ZrV3B4 in Pmm2, #25 by DFT-r2SCAN → electron-phonon resistivity at 300 K 23.7 μΩ·cm
Ta2NbTiN4 in Pmm2, #25 by DFT-r2SCAN → electron-phonon resistivity at 300 K 34.0 μΩ·cm